Calculations on a neutral Pt vacancy (8-fold site) in Y2HfPt3Si4 (space group P-4m2) (30-atom cell) with r2SCAN+SOC yield a density of states within about 0.4 eV of the Fermi energy of 0.340 states/eV per atom.
With r2SCAN, we obtain for the Zr_Nb defect in HfNb2Mo3 (space group No. 123) (1/8 substitution) a unit-cell edge length a of 3.246 Å, a c lattice constant of 9.844 Å, an avg. dopant–NN distance (8 neighbors) of 2.828 Å and an atomic volume change ΔΩ/Ω0 of 0.848 %.
Calculations on the S_N defect (next to 5 Hf and 1 Ti) in Hf2TiN3 (space group No. 11) (1/12 substitution) with HSE06 (remark: doubtful: it includes the strain energy of another functional's geometry) yield an energy of substitution of 2.97 eV.
With r2SCAN+D3(BJ)-ATM, we obtain for the (110) surface of Sr4RhAg (space group No. 15) (14.3 Å slab) a workfunction of 2.77 eV.